Simulation summary

HgNiYGe2 (I-4m2) was studied in SCAN, where its energy of formation equals -0.39 eV per atom.
Within PET-OMat-S (machine-learned potential), Gd3Rb2TlS6 (C2/m) is found to have an energy of formation of -1.75 eV per atom.
LiNO2 (Imm2) was studied in MS-B86bl, where its energy of formation equals -0.75 eV per atom. In the lab, LiNO2 (phase not stated) shows a formation enthalpy of -372.4 kJ/mol (298 K).
PtIrMg4Si2 (P-6m2) was studied in PET-OMat-S (machine-learned potential), where its energy of formation equals -0.61 eV per atom.